According to r2SCAN, a Ga atom (bonded to 5 O at 1.85 to 2.12 Å) in non-crystalline In-Ga oxide of metal composition In:Ga = 2:1 (defect-free, quenched sample 8) (remark: such values missed their lab check; a learned potential made the glass) has a quadrupole coupling C_Q of ⁷¹Ga of -6.7 MHz and a field-gradient asymmetry η of 0.54.
At the BEEF-vdW on rev-vdW-DF2 geometries level, an ordered monolayer of the aminosilane C22H49NSi (O-H* + R-SiMe2(NMe2) → O-SiMe2R* + HNMe2, R = octadecyl) on Si(111), with one OH on each top Si atom (3.13 molecules per nm², 2 per cell) (remark: this kind of calculation missed its lab check; such changes were mostly too negative) shows a change in work function on coating (the step in the vacuum level, with no band bending) of -0.33 eV.
At the r²SCAN+rVV10//rev-vdW-DF2 level, the reaction Ti(N(CH3)2)3Cp(g) + [AlI3]2(g) + 3 H2(g) → TiAl(s) + AlCp(g) + 3/2 HN(CH3)2(g) + 3/2 CH3NCH2(g) + 6 HI(g) (remark: this method missed its lab check, putting depositions too far uphill) shows an electronic reaction energy of 11.38 eV, a reaction free energy with each gas at 1 bar (200 °C) of 7.26 eV, a reaction free energy with each gas at 1 bar (300 °C) of 6.49 eV and a reaction free energy with each gas at 1 bar (400 °C) of 5.73 eV.
According to ωB97X-D3(BJ), the protonolysis reaction RhH(CO)4(g) + CH3CH2OH(g) → Rh(CH3CH2O)(CO)4(g) + H2(g) has a reaction entropy at 298 K and 1 bar of -38.8 J/(mol K) and a zero-point contribution to the reaction enthalpy of -21.6 kJ/mol.
At the HSE06 level, Hf on Y's site next to N on O's site in cubic Y2O3 [Ia-3] (charge -1, spin 1/2, on the Y site with 6 O at a mean 2.28 Å, about C1 symmetry, nucleus: Y with 6 O at 2.25 to 2.38 Å, 3.8 Å from the atom with the most spin) shows a net spin on the atom (in its Voronoi cell) of 0.129 electrons, a net s spin on the atom (in its PAW sphere) of 0.005 electrons, a net p spin on the atom (in its PAW sphere) of 0.019 electrons, a net d spin on the atom (in its PAW sphere) of 0.060 electrons and a net f spin on the atom (in its PAW sphere) of 0.004 electrons.
According to LAK ΔSCF on r²SCAN geometries, an O atom (neighbours Ga at 1.81 Å (which has 4 O), Ga at 1.89 Å (5 O), Ga at 2.00 Å (4 O); 2.4 Å from the defect) at an O vacancy with one H 4.1 Å away (charge +1; as H on metal; the missing O was bonded to 3 Ga; the metals nearest to the vacant site are Ga at 2.2 Å, Ga at 2.6 Å, Ga at 2.9 Å, Ga at 3.1 Å and Ga at 3.1 Å) in non-crystalline In-Ga oxide of metal composition In:Ga = 1:5 (remark: not checked against measurements; a learned potential made the glass; without the cell's charged background, about 0.2 eV higher per unit of positive charge) has a core-level O 1s binding-energy shift (relative to its element's mean in the defect-free film) of -0.22 eV.
According to harmonic transition-state theory on RPBE//rev-vdW-DF2, the reaction Co(iPr-dad)2* → Co(iPr-dad)* + iPr-dad* on Co/Si-terminated CoSi(100) precovered with 20.5 Co per nm² (1.56 nm² cell, iPr-dad: 1,4-diisopropyl-1,4-diazabutadiene) (remark: the barrier may be far too high, as the path may not begin at the reactant's lowest pose; the surface itself rearranges; may include the slab's own magnetism; DFT didn't follow the whole path; may be too fast, as any rise to the separated fragments isn't counted) has a log10 of the reaction probability per collision from the gas (300 °C) of -27.5.
According to optB88-vdW//rev-vdW-DF2, SiHCl3 adsorbate on delta-Ni2Si(100) indexed with b < a < c, Ni termination, precovered with Si at 13.4 nm⁻² (1.05 nm² cell) (remark: the same calculation in rev-vdW-DF2 missed its lab check on clean surfaces; an adsorbed state may be short-lived; it may split as it lands; it binds differently on the clean surface) has a change in adsorption energy from the clean surface (positive if weaker) of 0.94 eV.
At the r2SCAN level, an O atom (bonded to 1 In, 1 Ga and 2 Zn; 3.82 Å from the defect) at an O vacancy (charge 0; the missing O was bonded to 2 In, 1 Ga and 1 Zn; nearest metals In at 1.8 Å, Zn at 1.9 Å, In at 2.3 Å, Zn at 3.2 Å and Ga at 3.2 Å) in amorphous 1:3:2 indium-gallium-zinc oxide (remark: not checked against measurements; a learned potential made the glass; includes a lasting rearrangement of the glass; with the core hole its sign may differ) shows an initial-state O 1s binding-energy shift (relative to its element's mean in the defect-free film) of 0.16 eV and an initial-state O 1s binding-energy shift (relative to the same atom without the defect) of 0.01 eV.
At the transition-state theory on r²SCAN+rVV10 level, one Ar atom in Hf2Si2O5N2 (amorphous) (at one cell's bottleneck, in a ring of 2 Hf, 4 Si, 2 N and 4 O atoms, centred 1.83 Å from the nearest atom of the undisturbed glass, closest contact Ar to O 2.43 Å) (remark: not checked against measurements; a learned potential made the glass; uncertain by an order of magnitude or more; a real film may be far more permeable) shows a log10 of the permeability in mol/(m s Pa) (that cell's, dilute gas, 25 °C) of -65.0, a log10 of the permeability in mol/(m s Pa) (that cell's, dilute gas, 200 °C) of -46.3, a log10 of the permeability in mol/(m s Pa) (that cell's, dilute gas, 400 °C) of -36.9 and a log10 of the permeability in mol/(m s Pa) (that cell's, dilute gas, 900 °C) of -27.3.
At the r2SCAN level, an In atom (with a share of the trapped electrons; neighbours O at 2.10, 2.15 and 2.34 Å; nearest metal In at 2.91 Å; 3.73 Å from the defect) at interstitial H (charge -1; as a hydroxyl; nearest metals Zn at 2.4 Å, In at 2.5 Å, Zn at 2.6 Å, In at 2.7 Å and Zn at 2.7 Å) in amorphous In-Zn oxide (In:Zn = 1:2) (remark: not checked against measurements; a learned potential made the glass; it may ionize in a larger cell; metals trap two of the electrons, and in HSE06 such forms are almost never as stable as charge +1; without the cell's charged background, about 0.2 eV higher per unit of positive charge; with the core hole its sign may differ) shows an initial-state In 1s binding-energy shift (relative to its element's mean in the defect-free film) of 0.43 eV and an initial-state In 1s binding-energy shift (relative to the same atom without the defect) of 0.08 eV.
According to optB86b-vdW on r²SCAN geometries, Mn_Al in cubic ScAl [Pm-3m, #221] (remark: not checked against measurements) has a solution energy (against bulk Mn and bulk Al) of 0.72 eV.
At the r2SCAN level, an O atom (bonded to 3 In and 1 Ga at 1.93 to 2.30 Å) in amorphous 3:1:1 indium-gallium-zinc oxide (defect-free, quenched sample 5) (remark: such values missed their lab check; a learned potential made the glass) shows a quadrupole coupling C_Q of ¹⁷O of 1.74 MHz and a field-gradient asymmetry η of 0.78.
At the PBEsol level, randomly distributed Al vacancies in cubic Ni3Al [Pm-3m, #221] (5.8 per 100 lattice sites, or 23% of the Al sites, begun with parallel moments) (remark: any ferromagnetism of this host is weak, and may not be real) shows a mean size of an atom's magnetic moment of 0.28 μB and a largest size of an atom's magnetic moment of 0.69 μB.
According to ωB97X-D3(BJ), the reactant adduct in the vapor-phase ligand-exchange step GaHF2 + BH3 → GaH2F + BH2F (singlet) has an entropy at 298 K and 1 bar relative to the separated reactants of -143.3 J/(mol K), a Ga-B distance (additional bond between the two reactants) of 2.13 Å, a Ga-B Mayer bond order (additional bond between the two reactants) of 0.38, a H-B distance (additional bond between the two reactants) of 1.30 Å, a H-B Mayer bond order (additional bond between the two reactants) of 0.50 and a total Hirshfeld charge on the first reactant's atoms of 0.12 e.
At the HSE06 level, Ti on Si's site next to interstitial F in 4H-SiC [P63mc] (4H polytype, charge 0, spin 1/2, on the quasi-cubic site of Si, about Cs symmetry, nucleus: Si with 4 C at 1.83 to 1.91 Å, 3.23 Å from the atom with the most spin, mean of 2 alike) (remark: this charge is never the stable one; the isotropic part lacks core polarization) shows a principal ²⁹Si hyperfine value (smallest in size) of -16.1 MHz, a principal ²⁹Si hyperfine value (middle in size) of -16.6 MHz and a principal ²⁹Si hyperfine value (largest in size) of -19.5 MHz.
According to r²SCAN-D4//ωB97X-D3(BJ), the gas-phase abstraction Al(C2H5)3 + H → Al(CH3CH)(C2H5)2 + H2 has a reaction enthalpy at 298 K of -62.1 kJ/mol.
At the ωB97M-V/SMD//B3LYP-D4 level, the aqueous cleavage of the Si-Ge bond of SiH(GeH3)2-GeH3 (a cluster model of SiGe) by water (helped by H3PO4) (3 further explicit waters, etchant at 1 mol/L, direct path with no adduct) (remark: this method missed its lab check; ωB97M-V's barriers for Ge and SiGe are far above those from measured etch rates) shows a gas-phase electronic part of the Gibbs energy barrier at 25 °C of 103.6 kJ/mol, a continuum solvation part of the Gibbs energy barrier at 25 °C of -21.9 kJ/mol, a zero-point part of the Gibbs energy barrier at 25 °C of -4.2 kJ/mol, a thermal enthalpy part of the Gibbs energy barrier at 25 °C of 0.8 kJ/mol and an entropic (-TΔS) part of the Gibbs energy barrier at 25 °C of 54.4 kJ/mol.
According to G0W0@ωB97X-D3(BJ)//ωB97X-D3(BJ), gaseous PHBr2 (name: dibromophosphine) has a binding energy of occupied level 1 (counted from the highest, with levels of like energy grouped) of 9.9 eV, a binding energy of occupied level 2 (counted from the highest, with levels of like energy grouped) of 10.8 eV, a binding energy of occupied level 3 (counted from the highest, with levels of like energy grouped) of 11.3 eV, a binding energy of occupied level 4 (counted from the highest, with levels of like energy grouped) of 12.7 eV, a binding energy of occupied level 5 (counted from the highest, with levels of like energy grouped) of 13.8 eV and a binding energy of occupied level 6 (counted from the highest, with levels of like energy grouped) of 14.6 eV.
At the r2SCAN level, titanium substituted for nickel at the (101) twin boundary in MnP-structured NiSi (0.99 solute atoms per nm²) (remark: a lower structure may exist) shows a shortest Ti-Ni distance of 2.50 Å, a shortest Ti-Si distance of 2.55 Å, a Bader charge of the Ti solute of 1.45 e and an expansion normal to the boundary, relative to the clean one of 0.08 Å.
According to r2SCAN, hexagonal AlN(10-11) [P63mc, #186] (wurtzite structure, 18.9 Å slab, relaxed in the 1×1 cell, cut between atomic planes 0.39 Å apart, with Al outermost on both sides, on one of the slab's two faces, for the N atom 0.24 Å below the outermost atom) (remark: may depend on the slab's thickness) has an outward displacement from the bulk site of -0.01 Å, a lateral displacement from the bulk site of 0.05 Å, a Bader charge of -2.17 e, a shortest N-Al distance of 1.784 Å and an atomic magnetic moment of 0.20 μB.
At the DD-r²SCAN + one-dimensional multiphonon theory with HSE06 coupling level, Se_O in monoclinic ZrO2 (on the O site with 3 Zr neighbours at a mean 2.09 Å, net spin 1 μB at charge +3 and 0 μB at charge +2) (remark: it has rearranged away from the named sites; one charge is never the lowest (negative U); the host also self-traps holes; the repulsion is overstated; depends on where the coupling is taken; such values missed their lab check badly, and real capture can be far faster) shows a direct multiphonon capture cross-section at 300 K (hole capture at charge +2) of 2.8e-21 cm².
According to r2SCAN, H_i in sphalerite ZnSe (net spin 1 μB at charge 0 and 0 μB at charge -1) (remark: one charge is never the lowest (negative U); one vibration describes it poorly; from an extrapolated curve; such values missed their lab check) has a Huang Rhys factor (charge 0, from the geometry of charge -1) of 53.
At the r2SCAN level, Zn-site-doped InGaZnO4 (R3m, B/(B + Zn) = 6.25 at.%, N_B = 7.7×10²⁰ cm⁻³) (crystal with Ga and Zn in separate layers, periodic array of neutral dopants, at the undoped r2SCAN lattice, site symmetry m, no spin-orbit coupling) (remark: not checked against measurements; another form is close in energy, and other methods may prefer it) shows a shift of the valence band edge on doping (aligned at the host's cores) of -0.031 eV, a spectral weight kept by the valence band edge of 79 %, a share of the valence band edge on B of 0.0 %, a shift of the conduction band edge on doping (aligned at the host's cores) of -0.046 eV, a spectral weight kept by the conduction band edge of 98 % and a share of the conduction band edge on B of 0.3 %.
According to HSE06 ΔSCF, a Ga atom (bonded to 1 H at 1.64 Å and 3 N at 1.94 to 1.97 Å; bonded to the added H; 0.9 Å into the GaN from the interface at the Ga face (0001) of GaN) at an O vacancy with added 2 H (charge 0; 0.7 Å into the amorphous Al2O3 from the interface at the Ga face (0001) of GaN) in a stack of Al2O3/GaN(0001) (remark: atoms' shifts narrowly missed their lab check; one small model of the interface; the glass has partly ordered) has a core-level Ga 2p binding-energy shift (relative to the same atom without the defect) of 0.03 eV.
According to r²SCAN+rVV10, an unsupported GaN(100) film (NaCl structure, Fm-3m, 8 cation layers) (2×2 cell, with 3 H2O taken up on each face per 36 Å² cell) (remark: not checked against measurements; it may have no barrier to the lower form; only metastable) has a change from the bulk in the spacing between cation layers 1 and 2 (counted from the surface, mean of both faces) of 2.0 %, a change from the bulk in the spacing between cation layers 2 and 3 (counted from the surface, mean of both faces) of -0.1 %, a change from the bulk in the spacing between cation layers 3 and 4 (counted from the surface, mean of both faces) of -0.1 % and a change from the bulk in the spacing between cation layers 4 and 5 (counted from the surface, mean of both faces) of -0.2 %.
According to rev-vdW-DF2//r²SCAN+rVV10, the etch step (*Ge)GeH2Cl + H2O(g) → *GeH + GeH2Cl(OH)(g) (H2O breaking the last Ge-Ge back bond) on Ge(111), with one H on each top Ge atom (1.25 nm² cell) (remark: not checked against measurements) has an adsorption energy before reaction (negative if bound) of -0.22 eV, a reaction energy (from the separated reactants to the separated products) of 0.45 eV, a reaction energy (from the separated reactants to the adsorbed products, before desorption) of 0.26 eV and a desorption energy of the gaseous product of 0.19 eV.
At the binary-encounter-Bethe (BEB) theory on G0W0 levels//ωB97X-D3(BJ) level, gaseous SF5 (name: sulfur pentafluoride) (remark: not checked against measurements) shows an electron energy at the peak of the ionization cross section of 118 eV.
At the PBEsol on r²SCAN geometries level, an Zr atom dissolved interstitially in amorphous Ta50Si20N30 (relaxed from the largest voids, mean over sites) (remark: not checked against measurements; a learned potential made the glass) shows a solution energy (against bulk Zr) of -0.78 eV.
At the transition-state theory on rev-vdW-DF2//r²SCAN+rVV10 level, the reaction Ta-O-H* + ZnEt2 → Ta-O-ZnEt* + C2H6 (next cycle's ligand exchange; following O-H* + TaCl5 → O-TaCl4* + HCl and then O-TaCl4* + H2O → O-TaCl3(OH)* + HCl and then O-TaCl3(OH)* + H2O → O-TaCl2(OH)2* + HCl and then O-TaCl2(OH)2* + H2O → O-TaCl(OH)3* + HCl and then O-TaCl(OH)3* + H2O → O-Ta(OH)4* + HCl; the grafted Ta is bonded to one O and one OH of the surface) on α-cristobalite SiO2(101) with 4.9 single silanols per nm² (1.63 nm² cell) (remark: r2SCAN+rVV10 missed its lab check on barriers) shows a log10 of the rate constant of crossing the barrier in s⁻¹ (from the adsorbed state, 400 °C) of 11.0.
At the HSE06 on r²SCAN geometries level, an In atom (bonded to 6 O; 3.97 Å from the defect) at an O vacancy holding two H (charge +2; as one H on metal and a hydroxyl; the missing O was bonded to 3 In and 1 Zn; nearest metals Zn at 1.7 Å, In at 2.0 Å, In at 2.6 Å, In at 3.0 Å and In at 3.6 Å) in non-crystalline In-Zn oxide of metal composition In:Zn = 1:3 (remark: such values missed their lab check, which had only other elements; a learned potential made the glass) shows a quadrupole coupling C_Q of ¹¹⁵In of 224 MHz.
According to r²SCAN ΔSCF on HSE06 geometries, a C atom (bonded to 4 Si at 1.81 to 1.90 Å; 2.6 Å from the defect's centre; 4.0 Å into the 4H-SiC from the interface at the Si face (0001) of 4H-SiC) at interstitial H (charge +1; 2.0 Å into the 4H-SiC from the interface at the Si face (0001) of 4H-SiC) in a stack of nitrided 4H-SiC/SiO2 stack with (0001) and (000-1) interfaces (remark: atoms' shifts narrowly missed their lab check; one small model of the interface) has a core-level C 1s binding-energy shift (relative to the mean line inside the 4H-SiC without the defect) of 0.48 eV.